Simulation summary

HSE06 on r²SCAN geometries run on non-crystalline In–Ga–Zn oxide with [In]:[Ga]:[Zn] = 3:2:1, O atom (bonded to 2 In and 2 Ga; 3.71 Å from the defect) at an O vacancy holding two H (charge 0; as two H on metals; the missing O was bonded to 2 In and 1 Ga; nearest metals Ga at 2.0 Å, In at 2.0 Å, In at 2.2 Å, Ga at 3.2 Å and Ga at 3.4 Å) (remark: such values missed their lab check; a learned potential made the glass) finished: quadrupole coupling C_Q of ¹⁷O = -2.12 MHz
r2SCAN meta-GGA run on GaP, Be incorporated on the Ga sublattice, charge -1, Td symmetry, local vibrational mode: the 2nd highest of 3, mostly of atoms other than the defect's Be, in a phonon gap (remark: its lab check passed, but had no case like this) finished: harmonic wavenumber = 314 cm-1, harmonic wavenumber (64-site cell, one k-point) = 321 cm-1
HSE06 hybrid DFT run on Ti on Hf's site near the interface of monoclinic HfO2(001) on amorphous SiO2, in monoclinic HfO2, 0.8 Å from interface 2, at a 7-O coordinated site (remark: one site in one model; this method missed its lab check) finished: isotropic Ti-47 hyperfine coupling of the atom with the most spin (charge state -1) = 39.7 MHz
rev-vdW-DF2 run on reaction Al(iPr-amd)* → Al* + iPr-amd* on Al-terminated Ni2Al3(10-11), iPr-amd: N,N'-diisopropylacetamidinate (remark: this method puts whole depositions too far uphill) finished: reaction energy (each species adsorbed separately) = -0.63 eV
r²SCAN+rVV10 run on fluorinated bixbyite In2O3(111), with 3.4 F per nm², ligand transfer F* + AlCl(CH3)2 → CH3* + AlFCl(CH3), which hands CH3 to a top In atom (originally bonded to 3 O and 3 F; already with 2 CH3 in place of as many F; already 2.7 Å from its original site), 1.78 nm² cell (remark: the reagent may bind far more strongly at the surface's O) finished: zero-point correction to the activation barrier (from the adsorbed state) = -0.01 eV, zero-point correction to the adsorption energy before reaction = 0.01 eV
r²SCAN ΔSCF on r²SCAN+rVV10 geometries run on Si0.5Ge0.5(100)-(2×1), with one H on each dimer atom, Si atom (in C4H13N2Si; bonded to H and 2 N, and to Si of the surface) of the adsorbed product of the step Si-H* + SiH(NMe2)3 → Si-SiH(NMe2)2* + HNMe2, coverage 0.82 per nm² (remark: not checked against measurements; one random arrangement of the alloy; the product may have lower forms) finished: core-level Si 2p3/2 binding-energy shift (relative to Si bonded to H and 3 N in gaseous SiH(NMe2)3) = -1.22 eV, initial-state part of the Si 2p3/2 shift (relative to Si bonded to H and 3 N in gaseous SiH(NMe2)3) = 0.70 eV, final-state (screening) part of the Si 2p3/2 shift (relative to Si bonded to H and 3 N in gaseous SiH(NMe2)3) = -1.92 eV
G0W0@ωB97X-D3(BJ)//ωB97X-D3(BJ) run on gaseous RuFCl3, name: trichlorofluororuthenium (remark: not checked against measurements; a ground state's spin is unsure) finished: binding energy of occupied level 1 (counted from the highest, with levels of like energy grouped) = 10.2 eV, binding energy of occupied level 2 (counted from the highest, with levels of like energy grouped) = 12.0 eV, binding energy of occupied level 3 (counted from the highest, with levels of like energy grouped) = 12.4 eV, binding energy of occupied level 4 (counted from the highest, with levels of like energy grouped) = 13.3 eV, binding energy of occupied level 5 (counted from the highest, with levels of like energy grouped) = 13.9 eV, binding energy of occupied level 6 (counted from the highest, with levels of like energy grouped) = 14.0 eV
RPBE//rev-vdW-DF2 run on decomposition of surface-bound HCOOH to surface-bound COOH and H on Mo(321) with 3.6 coadsorbed N(CH3)2 per nm², in-plane cell area 1.11 nm² (remark: any barrier to entering the layer is left out) finished: energy of the transition state relative to the gas-phase reactant = -0.04 eV
harmonic transition-state theory on RPBE//rev-vdW-DF2 run on reaction Rh(acac)(cod)* → Rh(CH3C(O)CHC(CH2)O)(cod)* + H* on Rh(111) precovered with 4.5 C2H5 per nm², 1.57 nm² cell, acac: acetylacetonate, cod: 1,5-cyclooctadiene (remark: may be too fast, as any rise to the separated fragments isn't counted) finished: log10 of the reaction probability per collision from the gas (300 °C, if the layer doesn't block it) = -32.5
r²SCAN+rVV10 run on amorphous SiO2 slab bearing 4.1 OH per square nanometer of surface, band of the Hf-N stretch of N bonded to two C and Hf (mixed with the rock of CH3 bonded to C; the higher in wavenumber of 2 such; one mode per cell) at the reacting site before the step O-H* + (O)2Hf(NEtMe)2* → (O)3Hf(NEtMe)* + HNEtMe (earlier: Hf(NEtMe)4 binds at O-H and loses NEtMe as HNEtMe, then the grafted group loses NEtMe as HNEtMe to another O-H), in-plane cell area of 1.5 nm² (remark: not checked against measurements; one small patch, and a learned potential made the glass) finished: infrared intensity (per cell, field normal to the surface) = 0.0 km/mol
rev-vdW-DF2 run on AbbA BccB stacking configuration of a parallel GaS bilayer, in-plane lattice strained +2% along both axes, site letters run upward, cations lowercase and anions uppercase (remark: not checked against measurements) finished: valence band maximum relative to the vacuum above = -6.052 eV, conduction band minimum relative to the vacuum above = -4.463 eV
PBEsol on rescaled r²SCAN geometries run on additional F atom in a-W4N, single supercell, highest TS on the easiest percolation path, d(W) = 2.03, 2.05, 2.38 Å, w/o ZPE (remark: not checked against measurements; the glass itself settled at a site, which makes this unsure; a most stable site has a host atom moved to another place, and a lower one may have been missed; for H in metallic glasses such barriers are mostly above the measured ones; a learned potential made the glass) finished: activation energy of diffusion = 2.31 eV